{"compound": "hexagonal-diamond Ge", "space_group": "P6_3/mmc, hexagonal", "system": "N on a lattice site (N_Ge), 1 in 48", "method": "r2SCAN", "remark": "doubtful", "substitution energy [eV]": 2.31}
{"compound": "Ca2OsInO6", "space_group": "P2_1/c, monoclinic", "system": "Al incorporated on the In sublattice (Al_In), 1 in 4", "method": "r2SCAN", "remark": "not the ground state; doubtful: two programs disagree under PBEsol", "substitution energy [eV]": -3.14}
{"compound": "CaPt4Ag", "space_group": "F-43m, cubic", "system": "Cd incorporated on the Ag sublattice (Cd_Ag), 1 in 8", "method": "r2SCAN", "substitution energy [eV]": -0.59}
{"compound": "Co7Cu", "space_group": "Fm-3m, cubic", "system": "Zn incorporated on the Cu sublattice (Zn_Cu), 1 in 4", "method": "MACE-MPA-0 (machine-learned potential)", "substitution energy [eV]": -0.18}